| Crystal | System | Theory | Remark | Conduction band minimum below the vacuum level [eV] |
|---|---|---|---|---|
| CaH2O2 | 2D slab, in-plane strain: +1.5%, biaxial | PBEsol | - | 0.34 |
| Bi2Sb4Se3Te6 | 2D slab, in-plane strain: +2%, biaxial | HSE06 | - | 4.69 |
| SnPS3 | sheet | HSE06@PBE | - | 3.97 |
| O5V2 | 2D slab, uniaxial strain of +3% parallel to the shortest primitive vector, no Poisson relaxation | r2SCAN | - | 6.64 |
| ReMoS4 | sheet | PBEsol | - | 4.41 |
| MoS2 | 2D slab, +1.5% uniaxial strain along the shortest lattice vector | HSE06 | - | 4.09 |
| WS2 | sheet | PBE | - | 3.91 |
| I3In | 2D slab | PBE | - | 4.57 |
| GeSe | sheet, -2% biaxial strain in its plane | LDA | - | 3.51 |
| MgO | 2D slab | HSE06 | - | 1.68 |
| ordered Bi2Te1.5Se1.5 | 2D slab, in-plane strain: +2.25%, biaxial | PBE | - | 5.07 |
| Ga4TeSeS2 | sheet, +4% biaxial strain in its plane | LDA | doubtful | 4.82 |